Simulation summary

Task: estimate the r2SCAN on HSE06 geometries result for Hf on Al's site next to O on N's site in wurtzite AlN (space group P63mc) (charge +1, spin 1/2, about C1 symmetry, nucleus: Al with 3 N at 1.89 to 1.90 Å and 1 O at 2.02 Å, 2.97 Å from the atom with the most spin).
Answer: quadrupole coupling constant CQ(²⁷Al) 11.9 MHz and site spin magnetisation (Voronoi-cell integration) 0.185 electrons

Q: What does PBEsol on HSE06 geometries give for Ta_Hf in ferroelectric orthorhombic hafnium oxide (charge 0, spin 1/2, about C1 symmetry, nucleus: Ta with 7 O at 2.02 to 2.25 Å, part of the defect and with the most spin) (remark: transition-metal guests' couplings missed their lab check; the electron may be partly the host's own; the orbital term is left out, and may be large; the isotropic part lacks core polarization)?
A: The ¹⁸¹Ta anisotropic hyperfine parameter b (A∥ = a + 2b) is -68.5 MHz.

Q: What does HSE06 give for Kᵢ in zinc-blende gallium arsenide (space group F4̄3m, no. 216) (in the energetically most favorable arrangement on its migration route) (remark: the same calculation in r2SCAN missed its lab check)?
A: The elastic dipole P at charge +1, Fermi level at the valence band maximum, with Pij = P δij (positive for expansion of the host) is 13.5 eV.

Q: What does r2SCAN+rVV10//rev-vdW-DF2 give for the dissociative step Si₂H₆* → 2 SiH₃* on the Si-terminated TaSi₂(101̄2) slab precovered to 9.2 Cl nm⁻² (periodic surface cell of 1.53 square nanometres) (remark: the same calculation in rev-vdW-DF2 missed its lab check on clean surfaces' barriers; the layer has a lower arrangement that the search missed; the surface itself rearranges; counts from the reactant's rearranged layer; the top may be too high, as its layer is in a higher form than the reactant's; may include a further rebuilding of the surface; the layer is metastable; only an estimate, as no saddle converged)?
A: The Ea,app (from the gas-phase reactant) is 2.63 eV.

Task: estimate the r2SCAN result for an In atom (bonded to 6 O; 3.93 Å from the defect) (the lower in coupling of 2 such) at an O vacancy with one H 2.8 Å away (charge -1; as H on metal; the missing O was bonded to 2 In, 1 Ga and 1 Zn; the metals nearest to the vacant site are In at 1.5 Å, In at 2.1 Å, Zn at 2.2 Å, Ga at 2.2 Å and Ga at 3.4 Å) in amorphous 3:1:2 indium-gallium-zinc oxide (remark: such values missed their lab check, which had only other elements; a learned potential made the glass; metals trap two of the electrons, and in HSE06 such forms are almost never as stable as charge +1).
Answer: indium-115 quadrupolar coupling C_Q 237 MHz and EFG asymmetry parameter η 0.42

Q: What does r2SCAN+rVV10//rev-vdW-DF2 give for the reaction SiH2Cl2* → SiHCl2* + H* on Si-terminated CoSi2(111) precovered with 3.4 acac per nm² (1.49 nm² cell, acac: acetylacetonate) (remark: the same calculation in rev-vdW-DF2 missed its lab check on clean surfaces' barriers; the layer has a lower arrangement that the search missed; the surface itself rearranges; counts from the reactant's rearranged layer; the top may be too high, as its layer is in a higher form than the reactant's; the clean surface's cell may differ in width; the clean surface's value is doubtful)?
A: The transition-state destabilization relative to the clean surface, both energies referenced to the gas (positive = less stable) is 1.94 eV.

Q: What does HSE06 give for an O vacancy with 2 H atoms added near the interface between HfO₂ and Si(001) (d = 1.1 Å from interface 1 (upper Si(001)/a-HfO₂ interface) into amorphous HfO₂) (remark: one site in one model; a metastable level; this method missed its lab check)?
A: The Fermi energy relative to the Si VBM at which charge states +1 and 0 are equally stable is 0.16 eV.

Task: estimate the rev-vdW-DF2//r2SCAN+rVV10 result for the reaction Zr(tfac)2* + 2 F* → Zr vacancy + ZrF2(tfac)2(g) (tfac = trifluoroacetylacetonate) at a top Zr atom (originally bonded to 6 F; already out on the surface, 6.4 Å from its lattice site) on ZrO₂(1̄11) (monoclinic, fluorinated surface, 18.0 F/nm²) (1.33 nm² cell of a rebuilt version of the surface) (remark: not checked against measurements; crowded by its periodic images; the surface has many rebuilt forms, and lower ones may exist; the surface is metastable, as it has a lower form).
Answer: desorption energy of the etching product 2.92 eV

Task: estimate the r2SCAN on HSE06 geometries result for Ca_Al-Ge_Al in alpha-alumina (charge -1, spin 1/2, about C3 symmetry, nucleus: Al with 6 O at 1.85 to 2.00 Å, 3.54 Å from the atom with the most spin, mean of 3 alike) (remark: this charge is never the stable one; the isotropic part lacks core polarization).
Answer: ²⁷Al isotropic hyperfine coupling constant 3.82 MHz and ²⁷Al dipolar hyperfine coupling b (A∥ = a_iso + 2b) 0.69 MHz

Task: estimate the optB86b-vdW on r2SCAN geometries result for K migration by the vacancy mechanism in RuAl (space group Pm-3m) (on Ru's site, paired with a vacancy of Ru) (remark: the same calculation in r2SCAN missed its lab check; may not be converged with the cell's size; an upper bound).
Answer: diffusion activation energy at constant vacancy concentration 1.75 eV

Task: estimate the HSE06-D3(BJ)//r2SCAN+rVV10 result for the reaction Y(acac)* + F* + Hacac(g) → Y(acac)2* + HF(g) at the added Y atom (originally bonded to 6 F) on (010) YF₃ with one additional YF₃ unit (in-plane supercell area: 1.66 nm2) (remark: not checked against measurements).
Answer: reaction energy for uptake of the ligand 0.06 eV

Q: What does CCSD(T)//ωB97X-D3(BJ) give for the gas-phase insertion Nb(CH3)3Cl2 + SiF2 → Nb(SiF2CH3)(CH3)2Cl2 (remark: the same calculation in ωB97M-V missed its lab check on activation energies; its basis overbinds saddles with such heavy atoms, so the barrier is probably too low)?
A: The activation enthalpy ΔH‡ at 298 K for the singlet pathway from isolated reactants is -3.3 kJ mol⁻¹.